Calculations on cubic PbHg3S4 (space group P-43m) with DFT-r2SCAN yield a calculated minimum direct band gap of 1.497 eV.

With r2SCAN+D3(BJ), we obtain for orthorhombic CI2Se4 (space group Pna21) (remark: doubtful: it relaxed to a cell whose proportions differ from the given one's by over 8%) a calculated minimum direct band gap of 1.738 eV.

Calculations on tetragonal LuFeNSe (space group P4/mmm) with DFT-PBEsol (remark: not the ground state) yield a lowest Γ-point phonon frequency excluding acoustic modes (imaginary reported as negative) of -206.4 1/cm.

With r2SCAN+rVV10, we obtain for trigonal ordered ReS0.5Se0.5Te (space group P3m1) a volumetric mass density of 9.216 g/cm³, a nearest-neighbor distance averaged over all atoms of 2.568 Å, an a of 3.423 Å, a c-axis lattice parameter of 13.11 Å and a mean Re-site bond distance (CN = 6) of 2.579 Å.

With SevenNet-0 (machine-learned potential), we obtain for cubic Tl3AsO4 (space group P-43n) a lowest Γ-point phonon frequency excluding acoustic modes (imaginary reported as negative) of -48.75 1/cm.

Calculations on orthorhombic VAg2 (space group Immm) with HISS (remark: not the ground state; doubtful) yield a calculated band gap of 0.0 eV.

With DFT-r2SCAN, we obtain for tetragonal ordered LuSe0.8S0.2 (space group I4/mmm) ((001) in-plane biaxial strain of -2%) (remark: doubtful) a strain energy of 11.38 meV atom⁻¹.

Calculations on tetragonal TiNiCo2 (space group P4/mmm) with DFT-r2SCAN (remark: doubtful) yield a DOS within ~0.2 eV of E_F of 0.521 states/eV per atom, an avg. Fermi velocity v_F of 3.112 10⁵ m/s, a degree of spin polarisation around E_F of -86.73 %, a Hill shear modulus of 97.23 GPa, an E_Hill of 248.8 GPa and an elastic constant C11 of 297.2 GPa.

With DFT-HSE06, we obtain for tetragonal Ni3FeS4 (space group I-42m) a calculated band gap of 0.0 eV.

Calculations on monoclinic ordered Cs0.4Na0.2Li0.4Br (space group C2/m) with DFT-HSE06 yield a calculated band gap of 5.7 eV.

With DFT-PBEsol, we obtain for TiZrO4 (space group C2/m) an E_form of -3.3 eV atom⁻¹. In experiments on TiZrO4 (Pbcn), the formation enthalpy is -2024.1 kJ/mol (298 K).

Calculations on RbIF (space group I4/mmm) with PET-MAD-S 1.6 (machine-learned potential) yield an atomic volume of 30 Å³ per atom.

Calculations on Pd2Cu13 (space group P-1) (-1.5% biaxial strain in the (001) plane) with DFT-r2SCAN yield a DOS within ~0.4 eV of E_F of 0.308 states/eV per atom, a strain energy of 3.248 meV atom⁻¹ and a half-trace of the in-plane stress tensor (compression negative) of -2.845 GPa.

With PET-OMat-S (machine-learned potential), we obtain for monoclinic NaSr2Fe2N3 (space group Cc) (remark: without LO-TO splitting) a top zone-centre optical mode of 641 1/cm.

With DFT-r2SCAN, we obtain for AgNaVF6 (space group F-43m) a maximum atom-resolved spin moment of 1.019 Bohr magnetons.

With DFT-PBEsol, we obtain for tetragonal In9SnBi2 (space group P4/mmm) ((001) in-plane biaxial strain of +1%) a DOS within ~0.4 eV of E_F of 0.518 states/eV per atom.